formula & space group & functional & volume per atom [Å³/atom] \\
\hline
NdCrB4 & Pbam & GGA-PBE & 10.4 \\